Computed values

With DFT-PBEsol, we obtain for IrCo<sub>4</sub> [I4/m] a DOS within ~0.2 eV of E<sub>F</sub> of 1.646 states/eV per atom, a spin polarization near the Fermi level of -4.34 %, a largest single-site spin moment (m<sub>max</sub>) of 1.221 μB, a magnetocrystalline anisotropy energy (positive for an easy axis) of 1.141 meV atom⁻¹, a magnetocrystalline anisotropy constant K (K > 0 for an easy axis) of 16.58 MJ/m³ and an orbital magnetic moment of the most magnetic element of 0.089 μB.

With DFT-HSE06, we obtain for LaCo<sub>12</sub>B<sub>6</sub> [R-3m] a DOS within ~0.4 eV of E<sub>F</sub> of 0.224 states/eV per atom, a spin polarization near the Fermi level of 25.50 % and a largest single-site spin moment (m<sub>max</sub>) of 1.935 μB. Measurements on LaCo12B6 (R-3m) find an ordered moment of 0.84 μB (for Co, 2 K, 18h site, conical structure, neutron diffraction).

With DFT-PBEsol, we obtain for Cd<sub>4</sub>IrAuIn<sub>2</sub> [P-6m2] a DOS within ~0.2 eV of E<sub>F</sub> of 0.253 states/eV per atom.

Calculations on Cs3KPd2H4 [Amm2] with DFT-r2SCAN yield a Debye temperature from elastic wave velocities of 126.5 K.

With RPA@r2SCAN, we obtain for VGe<sub>2</sub> [I4/mmm] a relative energy vs. the Fddd polymorph of 16.49 meV atom⁻¹.

With DFT-r2SCAN, we obtain for VWS2Se2 [P-6m2, no. 187] a net magnetization of 0.16 μB/atom.

With DFT-r2SCAN, we obtain for IrPd<sub>2</sub>NiSi<sub>4</sub> [Pm] an enthalpy of formation of -0.56 eV atom⁻¹.

With HSE12s, we obtain for BaMgCu [P4/nmm] a DOS within ~0.2 eV of E<sub>F</sub> of 0.672 states/eV per atom.

Calculations on TiAg [P4/mmm] with DFT-r2SCAN yield an elastic stiffness constant C<sub>44</sub> of 69.02 GPa.

With DFT-HSE06, we obtain for ordered Mg<sub>0.2</sub>Cd<sub>0.4</sub>Hg<sub>0.4</sub>Te [I-4m2] (+1% uniaxial strain along [001]) an avg. transverse strain ε<sub>T</sub> of -0.388 %.

Calculations on LaYTa2O8 [P2] with DFT-HSE06 yield a lattice constant a of 5.207 Å, a lattice parameter b of 5.614 Å, a lattice parameter c of 5.384 Å, a density of 7.623 g/cm³, a mean nearest-neighbour (NN) spacing of 1.987 Å and a lattice angle β of the conventional cell of 96.63 degrees.

Calculations on NiAgCuAl [Pmmm] (+1% biaxial strain in the (001) plane) with PET-MAD-S 1.6 (machine-learned potential) yield a strain energy per atom of 1.550 meV atom⁻¹ and an avg. in-plane stress (+ = tension) of 1.877 GPa.

With MACE-MPA-0 (machine-learned potential), we obtain for Mn<sub>5</sub>Ga<sub>6</sub> [Immm] an average volume per atom of 14.4 Å^3/atom.

With DFT-PBEsol, we obtain for NiCu<sub>6</sub> [C2/m] (+0.75% uniaxial strain along [010]) a DOS within ~0.2 eV of E<sub>F</sub> of 0.433 states/eV per atom, a strain energy per atom of 0.305 meV atom⁻¹ and a longitudinal stress in uniaxial tension (+) or compression (−) of 1.108 GPa.

With DFT-PBEsol, we obtain for ordered LaSb<sub>0.8</sub>As<sub>0.2</sub> [Immm] an enthalpy of formation of -1.30 eV atom⁻¹.

Calculations on BeHg<sub>3</sub>S<sub>4</sub> [I-42m] with DFT-r2SCAN yield a lattice constant a of 5.669 Å, a lattice parameter c of 11.20 Å, a density of 6.816 g/cm³ and a mean nearest-neighbour (NN) spacing of 2.293 Å.